First-principles data

compound & symmetry & system & theory & remark & result \\
\hline
cubic Si & #227 & substitutional W on the Si site at the 90° Shockley partial dislocation, Burgers vector 1/6⟨112⟩, line along ⟨110⟩, glide plane (111), core structure: glide set, with the double-period reconstruction, one defect per 15.4 Å of line & HSE06 on r2SCAN geometries & the same calculation in r2SCAN missed its lab check & defect–dislocation binding energy at EF = EV + 0.09 eV, positive for attraction 0.84 eV; defect–dislocation binding energy at EF = EV + 0.97 eV, positive for attraction 1.27 eV \\
cubic InP (indium phosphide) & #216 & vacant In site at the In-core 30° Shockley partial dislocation, Burgers vector 1/6⟨112⟩, line along ⟨110⟩, glide plane (111), core structure: glide set, with its core atoms paired along the line, one defect per 16.7 Å of line & dielectric-dependent r2SCAN hybrid on r2SCAN geometries & the same calculation in r2SCAN missed its lab check in Si; the core shifts or is rebuilt, so it depends on the defects' spacing; includes the potential of a charged line, which depends on the cell; a neighbour fills the vacancy at the core or in the bulk & Eb to the dislocation (q = +1, Eb > 0 attractive) 2.03 eV \\
SiC & P63mc & P on C's site at the threading edge (a-type) dislocation, 4H polytype, Burgers vector 1/3⟨11-20⟩, line along [0001], glide plane (1-100), lowest core structure found, one defect per 10.1 Å of line & r²SCAN & this method missed its lab check in Si; may not be converged with the cell's size; a better reconstructed core would probably bind less & binding energy to the dislocation (positive = attractive) for a mid-gap Fermi level, charge state 0 at the core and +1 in the bulk 4.02 eV; Eb to the dislocation (q = +1, Eb > 0 attractive) 3.61 eV \\